N substituting for O (3-fold site) in SrCuO2 (Cmcm) (1 in 16) was studied in GGA-PBEsol, where its ΔE_sub equals 3.28 eV. An As-for-Te substitution (site 3 of 5) in a sheet of In2Ga4Te5Se (1 in 15) was studied in r²SCAN, where its cell length a equals 4.129 Å, its unit-cell edge length b equals 23.85 Å, its thickness between the outermost atoms equals 5.443 Å, its average bond length at the dopant site (3 nearest neighbors) equals 2.619 Å and its areal strain based on area per atom equals -1.414 %. Within HSE, a neutral missing Ge atom (next to 2 Ge, 3 Si and 5 W) in ordered W0.8Mo0.2GeSi (#8) (30-atom cell, from the pure elements) (remark: doubtful: it includes the strain energy of another functional's geometry) is found to have a ΔEf of 2.33 eV. A Pd-for-Ag substitution (next to 9 Ag and 3 Al) in Ag2Cu3Al2 (#156) (25% Pd) was studied in r²SCAN, where its density of states N(E) averaged over approximately EF ± 0.4 eV equals 0.259 states/eV per atom. Sc2FeAl4Ge2 (#139) was studied in N12-SX, where its computed Eg equals 0.00 eV. Cu2Fe3Al3 (Immm) was studied in GGA-PBEsol, where its volume equals 11.7 Å³/atom. Within r²SCAN, the Mg7Sn (1 0 0) surface (#139) (11.2 Å film) is found to have a computed Eg of 0.00 eV. ordered Ga0.5Al0.5P (#5) was studied in r²SCAN, where its cell length a equals 7.734 Å, its unit-cell edge length b equals 21.84 Å and its c lattice constant equals 5.468 Å. Within RPA@r2SCAN, NiPdCu4Si2 (#65) is found to have an excess enthalpy over a mechanical mixture of I4/mmm NiCu2Si and I4/mmm PdCu2Si of 8.751 meV/atom. Within HSE03, the CoCu5Sn6 (11-20) surface (#148) (7.0 Å film) is found to have an E_vac − EF of 4.20 eV. The (110) surface of Y3Pd2Al (P4/mmm) (4.9 Å film) was studied in r²SCAN, where its E_surf equals 1.08 J/m². the BaScSi (1 0 0) surface (#129) (7.2 Å film) was studied in r²SCAN, where its avg. NN distance rNN equals 2.951 Å, its film thickness measured between the outermost atomic centers equals 5.778 Å and its min. internuclear distance equals 2.701 Å.